{"compound": "polar o-phase (Pca21) HfO2 (111) film with 5 layers of metal ions and vacuum on both sides", "system": "polarization along c, NH3 adsorbed on both sides, 1 per side per 45 Å² surface cell", "method": "r2SCAN+rVV10", "remark": "not checked against measurements; includes the effect of the field from its faces' net charge", "excess normal force per unit width per face along the 7.11 Å cell edge (positive in tension) [N/m]": 2.30, "excess stress per surface transverse to the 7.11 Å cell edge (positive values tensile) [N/m]": 1.85, "abs. excess shear stress (per face, along the 7.11 Å cell axis) [N/m]": 0.25}